Ti in No. 194, Sb impurity; r²SCAN (remark: this method missed its lab check on differences between solutes); equilibrium activation energy of diffusion by vacancies, from its most stable site 2.79 eV
W in Pm-3n, dissolved K; RPBE on r2SCAN geometries (remark: the same calculation in r2SCAN missed its lab check on differences between solutes); equilibrium activation energy of diffusion by vacancies, from its most stable site 5.02 eV
Re in P63/mmc, dissolved Mg; RPBE on r2SCAN geometries (remark: the same calculation in r2SCAN missed its lab check on differences between solutes); equilibrium activation energy of diffusion by vacancies, from its most stable site 4.51 eV